Simulation summary

We ran DFT-PBEsol on MgHCl [P63/mmc] (+1.5% equibiaxial strain in (11-20)) and found that its electron effective mass is 0.40 mₑ.
We ran DFT (r2SCAN) on AlWO4 [C2/m] (remark: doubtful) and found that its electron effective mass is 3.58 mₑ.
We ran DFT (r2SCAN) on AlLa3O6 [R-3] (external pressure of 9 GPa) (remark: doubtful) and found that its electron effective mass is 2.56 mₑ.
We ran r2SCAN+D3(BJ) on C6H6O7 [P212121] (external pressure of 0.5 GPa) (remark: doubtful) and found that its electron effective mass is 5.44 mₑ.
When LaMnSbO6 [P312] is calculated with hybrid DFT (HSE06) (remark: doubtful), the electron effective mass is 1.81 mₑ.
We ran SCAN+rVV10 on MgSr2Se3 [Immm] (remark: doubtful) and found that its electron effective mass is 0.39 mₑ.
We ran DFT (LDA) on platinum pernitride (PtN2) [Pa-3] (-1% equibiaxial strain in (111)) (remark: doubtful) and found that its electron effective mass is 0.85 mₑ.
We ran rVV10 on C7H6FN3O4S2 [P1] (remark: doubtful: the cell isn't fully relaxed) and found that its electron effective mass is 5.45 mₑ.
When Mg2GeO4 [Cmc21] (on the lattice of Mg2SiO4) is calculated with revTPSS, the electron effective mass is 0.35 mₑ.
When LuLaH2O2S2 [Pm] is calculated with LAK, the electron effective mass is 1.87 mₑ.
When C12H9NOS2 [P21/c] is calculated with r2SCAN+rVV10 (remark: doubtful), the electron effective mass is 3.93 mₑ.
We ran rev-vdW-DF2 on PN2Br5 [P1] (remark: doubtful) and found that its electron effective mass is 1.43 mₑ.
When Zn2Cd3STe4 [Cm] is calculated with GLLB-SC, the electron effective mass is 0.10 mₑ.
We ran HSE06+D3 on C6Al2Cl10N2S4 [P-1] (external pressure of 1 GPa) and found that its electron effective mass is 2.28 mₑ.
We ran OFR2 on TiCs2ClBr5 [I4mm] (remark: doubtful) and found that its electron effective mass is 2.05 mₑ.
When alpha-N [Pa-3] (at 2 GPa) is calculated with DFT (LDA), the electron effective mass is 1.15 mₑ.
When YLaSiN2O2 [P3m1] (lattice parameters set to LaYCN2O2 values) is calculated with DFT-PBEsol, the electron effective mass is 0.37 mₑ.
When C6H5IN2 [P-1] is calculated with DFT (LDA) (remark: doubtful), the electron effective mass is 5.67 mₑ.
We ran r2SCAN+rVV10 on C18H12N4 [P-1] (+3% biaxial strain in the (001) plane) and found that its electron effective mass is 1.73 mₑ.
We ran SCAN on SnCaC2O6 [R-3] (-1.5% equibiaxial strain in (0001)) and found that its electron effective mass is 1.13 mₑ.
When Na2CsAs [Fm-3m] is calculated with DFT (r2SCAN), the electron effective mass is 0.13 mₑ.
When C3H12GaN [R3m] is calculated with r2SCAN+D3(BJ) (remark: doubtful), the electron effective mass is 2.08 mₑ.
When ordered W0.75Mo0.25S2 [Imm2] is calculated with r2SCAN+D3(BJ) (remark: doubtful), the electron effective mass is 0.57 mₑ.
We ran optB86b-vdW on Ba2OTe [P4/nmm] (-3% biaxial strain in the (001) plane) and found that its electron effective mass is 0.36 mₑ.
We ran r2SCAN+D3(BJ) on carbon diselenide (CSe2) [Pbcn] (remark: doubtful) and found that its electron effective mass is 1.11 mₑ.
We ran hybrid DFT (HSE06) on MgCaPH [R-3m] (-1% equibiaxial strain in (0001)) and found that its electron effective mass is 0.50 mₑ.
We ran DFT (LDA) on KLi2ICl2 [I-42m] and found that its electron effective mass is 0.50 mₑ.
When AuKRbP [P21/m] is calculated with hybrid DFT (HSE06), the electron effective mass is 0.34 mₑ.
When Mg4Hg2S3Se3 [P3m1] is calculated with hybrid DFT (HSE06), the electron effective mass is 0.18 mₑ.
When Ta2Y3N5O2 [I4/mmm] is calculated with DFT (r2SCAN), the electron effective mass is 0.17 mₑ.
We ran HSE06+D3 on Al6Te2Se3S [P3m1] (-1% equibiaxial strain in (0001)) and found that its electron effective mass is 0.46 mₑ.
When Ti2AgLi3Cs4Te8 [C2] (-2% equibiaxial strain in (001)) is calculated with DFT (r2SCAN), the electron effective mass is 1.69 mₑ.